Computed values

With HSE06, we obtain for C on B's site in h-BN [P63/mmc] (at the measured lattice, charge 0, spin 1/2, about C3v symmetry, nucleus: B with 3 N at 1.44 to 1.45 Å, 4.33 Å from the atom with the most spin, mean of 3 alike) a boron-11 quadrupole coupling constant (QCC) of 3.68 MHz, a quadrupolar asymmetry parameter ηQ of 0.01, a net unpaired spin inside the atomic Voronoi polyhedron of 0.007 electrons and a PAW-sphere p spin population of the atom of 0.004 electrons.